Within r2SCAN+rVV10, orthorhombic CaHfO2(OH)2 (Pnc2, no. 30) (without spin polarization) is found to have a volume of 10.4 Å³/atom.

Within HSE06, monoclinic Ba2MnIF5 (C2/m, no. 12) is found to have a volume of 20.3 Å³/atom.

orthorhombic copper iron selenide (Fmm2, no. 42) was studied in r²SCAN, where its magnetic moment equals 0.00 μB/atom.

YOs4B4 (P42/n) was studied in r²SCAN, where its formation energy equals -0.43 eV/atom.

trigonal LiNbN2 (P3, no. 143) was studied in r²SCAN, where its density equals 4.69 g/cm³, its energy above competing phases equals 66 meV/atom and its cohesive energy equals 5.47 eV/atom.

tetragonal CuHfNS (P4/nmm, no. 129) was studied in r²SCAN, where its density equals 8.38 g/cm³, its energy above competing phases equals 192 meV/atom and its cohesive energy equals 5.64 eV/atom.

Within r²SCAN, orthorhombic GdNiSi2 (Cmcm, no. 63) is found to have a formation energy of -0.85 eV/atom.

cubic NiSi3P4 (P-43m, no. 215) was studied in HSE06, where its computed band gap equals 1.05 eV.